Al3NiY3Zn2 (P-62m, no. 189) / r²SCAN / electronic DOS in a window of about ±0.2 eV centered on the Fermi energy 0.602 states/eV per atom
Co2Se3, (0001) slab, thickness ≈ 10 Å, Cr substituted for the outermost Co / GGA-PBEsol (remark: doubtful: the cells may differ in a second way, such as a distortion that only some of them made, so their differences needn't come from the stated change) / electronic DOS in a window of about ±0.2 eV centered on the Fermi energy 0.587 states/eV per atom
Ag5Zr(110) (P4/mmm, no. 123), 6.2-Å-thick slab / r²SCAN / electronic DOS in a window of about ±0.2 eV centered on the Fermi energy 0.482 states/eV per atom
AlGa2Pd2, (10-10) slab, about 11 Å thick, orientation given in the ordered crystal's axes, with tin in place of the outermost gallium / GGA-PBEsol / electronic DOS in a window of about ±0.2 eV centered on the Fermi energy 0.420 states/eV per atom
BaCa3Pd, (10-10) film, about 14 Å thick (on the ordered crystal's own axes), with Sr for the outermost Ba / HISS / electronic DOS in a window of about ±0.2 eV centered on the Fermi energy 0.641 states/eV per atom
AlCaSiZn2 (I-4m2, no. 119) / GGA-PBEsol / electronic DOS in a window of about ±0.2 eV centered on the Fermi energy 0.186 states/eV per atom
Pd4Cu3Ga2, (10-10) film, about 7 Å thick (on the ordered crystal's own axes), with Zn for the outermost Cu / r²SCAN (remark: doubtful) / electronic DOS in a window of about ±0.2 eV centered on the Fermi energy 0.361 states/eV per atom
Pt2Si2Zn(110) (C2/m, no. 12), 8.2-Å-thick slab / optB88-vdW / electronic DOS in a window of about ±0.2 eV centered on the Fermi energy 0.270 states/eV per atom
γ-HZr (P4_2/mmc, no. 131) / r2SCAN+rVV10 / electronic DOS in a window of about ±0.2 eV centered on the Fermi energy 0.435 states/eV per atom
FeSi2Ti2(100) (P4/mbm, no. 127), 12.0-Å-thick slab / GGA-PBEsol / electronic DOS in a window of about ±0.2 eV centered on the Fermi energy 0.668 states/eV per atom / spin polarization around the Fermi energy -10.13 % / max. atomic spin moment ms 0.975 Bohr magnetons
Sc3TaNb2C6 (C2/m), (010) surface, 14.3 Å film / r²SCAN / electronic DOS in a window of about ±0.2 eV centered on the Fermi energy 0.229 states/eV per atom
CoRu5Sc6(001) (Immm, no. 71), 20.0-Å-thick slab / vdW-DF-cx / electronic DOS in a window of about ±0.2 eV centered on the Fermi energy 0.891 states/eV per atom